First-principles data

bixbyite indium(III) oxide, complex of carbon incorporated on the oxygen sublattice and fluorine incorporated on the oxygen sublattice (C_O–F_O) | HSE06 (remark: the host may rearrange around C_O–F_O(+5); C_O–F_O(+5) may not be converged) | net spin moment at charge +5: 0 Bohr magnetons
diamond cubic silicon, complex of tin at a substitutional site and a cobalt interstitial defect (Sn_Si–Coᵢ) | HSE06 | net spin moment at charge +1: 2 Bohr magnetons
molybdenite (molybdenum disulphide) [#194], complex of carbon incorporated on the sulfur sublattice and oxygen incorporated on the sulfur sublattice (C_S–O_S) | HSE06 (remark: C_S–O_S(-1) has its parts in two layers) | net spin moment at charge -1: 1 Bohr magnetons
alpha-quartz SiO2 [P3221], N on O's site next to S on O's site | HSE06 | net spin moment at charge +1: 0 Bohr magnetons | net spin moment at charge 0: 1 Bohr magnetons | net spin moment at charge -1: 0 Bohr magnetons